Calculated properties

Calculations on V_Zn–Mg_Zn in InGaZnO4 in P2/m, #10 (ordered alloy phase) with HSE06 yield an association energy (EF = Ev + Eg/2, positive if bound) of 0.05 eV and an association energy (n-type limit, EF = Ec, positive if bound) of 0.05 eV.